DFT results

HSE06 gives As replacing S (next to 1 Mo and 2 W) in a sheet of ordered W0.5Mo0.5STe (1/12 substitution) (remark: doubtful) an electron affinity of 4.28 eV.
HISS gives KSnF3(10-11) surface (R-3, No. 148) (5.3-Å-thick slab) an electron affinity of 1.05 eV.
PBEsol predicts that ordered Mg0.5Cd0.5S0.5Te0.5(11-20) surface (R3m, No. 160) (6.5-Å-thick slab) has an electron affinity of 3.68 eV.
HSE06 predicts that HgGa2Po4(101) surface (I-42m, No. 121) (16.5-Å-thick slab) has an electron affinity of 4.25 eV.
HISS gives Ta2SnO6(010) surface (C2/m, No. 12) (7.7-Å-thick slab) an electron affinity of 2.47 eV.
PBEsol gives the (010) surface of SnGe4Te5 (Cm) (6.3 Å film) an electron affinity of 4.34 eV.
HSE06 gives antifluorite Mg2C(111) surface (12.5-Å-thick slab) an electron affinity of 1.87 eV.
PBEsol+D3(BJ) gives NaO4I(001) surface (C2/c, No. 15) (11.7-Å-thick slab) an electron affinity of 5.76 eV.
r²SCAN+D3(BJ)-ATM predicts that Bi2SeO6(110) surface (Ccce, No. 68) (8.0-Å-thick slab) has an electron affinity of 3.71 eV.
TASK predicts that Hg2As3Br(110) surface (C2/c, No. 15) (12.1-Å-thick slab) has an electron affinity of 4.16 eV.
r2SCAN predicts that ordered GeS0.5Te0.5(110) surface (P21/m, No. 11) (13.1-Å-thick slab) has an electron affinity of 4.10 eV.
r2SCAN predicts that LiCaSn(11-20) surface (P-6m2, No. 187) (9.7-Å-thick slab) has an electron affinity of 3.45 eV.